[GGA-PBEsol] AuAg12Sn6 in R-3, Ag_i^0 center, 38-atom cell, from the pure elements: formation enthalpy = -0.17 eV
[PET-MAD-S 1.6 (machine-learned potential)] Sr2RhGa6 in P-3m1, (10-10) surface, 15.6 Å film: surface energy = 0.57 J/m2
[r²SCAN] CaYTeSe in R3m, Y_Te^0 center, 28-atom cell, from the pure elements: formation enthalpy = 6.73 eV
[WC] Ag2InGaTe4 in I-42m, (100) surface, 15.7 Å film: conduction band minimum below the vacuum level = 3.92 eV
[GGA-PBEsol] Cs2ScCoBr6 in P-3m1 (remark: doubtful): hole effective mass (harmonic mean over directions) = 6.818 m_0
[r²SCAN] CaIrNiP2 in I-4m2: lattice parameter a = 3.971 Å, unit-cell edge length c = 9.553 Å
[GGA-PBEsol] HfNiAuAl in P-3m1: mean density of states in a window of roughly ±0.2 eV centred on EF = 0.471 states/eV per atom, shear modulus (VRH average) = 73.36 GPa, VRH-averaged elastic modulus E = 191.3 GPa, C11 = 271.1 GPa, C12 = 118.9 GPa, C13 = 102.7 GPa
[r²SCAN] TiW2CrN2(110) surface in P4mm, 4.2 Å film: mean nearest-neighbour (NN) spacing = 2.072 Å, film thickness measured between the outermost atomic centers = 2.339 Å, min. internuclear distance = 1.985 Å